DFT results

* La3Al5SnO14 (space group P321): MACE-MPA-0 (machine-learned potential) shear modulus (Hill average) 44.78 GPa, Young's modulus (Hill average) 120.5 GPa, elastic constant C11 172.6 GPa, elastic constant C12 101.3 GPa, elastic constant C13 96.22 GPa, elastic constant C33 248.9 GPa
* Ba2SnTe3 (space group C2/c): PBEsol shear modulus (Hill average) 16.36 GPa, Young's modulus (Hill average) 41.88 GPa, Poisson's ratio (Hill average) 0.280, longitudinal speed of sound in a polycrystal 3.114 km/s, transverse speed of sound in a polycrystal 1.721 km/s
* Nb2Ru (space group I4/mmm): MACE-MPA-0 (machine-learned potential) shear modulus (Hill average) 54.04 GPa, Young's modulus (Hill average) 150.2 GPa, elastic constant C11 287.5 GPa, elastic constant C12 195.9 GPa, elastic constant C13 175.3 GPa, elastic constant C33 385.2 GPa
* ThNpO2Se2 (space group Imma): MACE-MPA-0 (machine-learned potential) shear modulus (Hill average) 43.20 GPa, Young's modulus (Hill average) 113.3 GPa, highest zone-centre vibration of the computed cell 471.8 cm⁻¹, energy of mixing from NpOSe and ThOSe in the P4/nmm structure 36.44 meV/atom, Poisson's ratio (Hill average) 0.311, longitudinal speed of sound in a polycrystal 3.998 km/s
* V2GaC (space group R-3m): PET-MAD-S 1.6 (machine-learned potential) shear modulus (Hill average) 103.4 GPa, Young's modulus (Hill average) 252.1 GPa, elastic constant C11 280.9 GPa, elastic constant C12 47.74 GPa, elastic constant C13 102.6 GPa, elastic constant C33 283.2 GPa
* TiIrSi (space group P-6m2): PET-MAD-S 1.6 (machine-learned potential) shear modulus (Hill average) 76.57 GPa, Young's modulus (Hill average) 200.9 GPa, elastic constant C11 345.4 GPa, elastic constant C12 225.7 GPa, elastic constant C13 49.94 GPa, elastic constant C33 308.1 GPa
* ZrTaW2C4 (space group P2_1/m): PET-OMAD-S (machine-learned potential) shear modulus (Hill average) 157.0 GPa, Young's modulus (Hill average) 400.8 GPa, Poisson's ratio (Hill average) 0.276, longitudinal speed of sound in a polycrystal 6.239 km/s, transverse speed of sound in a polycrystal 3.470 km/s, elastic Debye temperature 518.1 K
* IrPTe (space group P2_1/c): SevenNet-l3i5 (machine-learned potential) shear modulus (Hill average) 46.47 GPa, Young's modulus (Hill average) 125.2 GPa, Poisson's ratio (Hill average) 0.347, longitudinal speed of sound in a polycrystal 4.482 km/s, transverse speed of sound in a polycrystal 2.169 km/s, elastic Debye temperature 268.9 K